Computed values

P for Si in plane 2 (site 2, with 1 Ti and 4 Si as neighbours) at a contact of amorphous Ti0.50Si0.50 on Si, sample 7 was studied in a tunnelling model on HSE06+SOC, where its common logarithm of the specific contact resistance ρ$_c$ in Ω·cm² equals -9.18.
Within a tunnelling model on HSE06+SOC, the As-for-Si substitution in layer 2 of wide a-Ti$_{0.50}$Si$_{0.50}$/Si interface sample 1 (site 7, NN: 2 Ti + 4 Si) is found to have a common logarithm of the specific contact resistance ρ$_c$ in Ω·cm² of -9.34.
Within a tunnelling model on HSE06+SOC, substitutional Se on Ge site 3 of plane 4, with 1 Ge and 3 Si nearest neighbors, in sample 4 of an amorphous Ti$_{0.33}$(Si,Ge)0.67 contact to Si$_{0.5}$Ge$_{0.5}$ is found to have a common logarithm of the specific contact resistance ρ$_c$ in Ω·cm² of -9.36.
the Sb-on-Si defect in atomic layer 3 (site 4, next to 4 Si atoms) of the Si/amorphous Ti$_{0.50}$Si$_{0.50}$ junction, sample 14 was studied in a tunnelling model on HSE06+SOC, where its common logarithm of the specific contact resistance ρ$_c$ in Ω·cm² equals -9.22.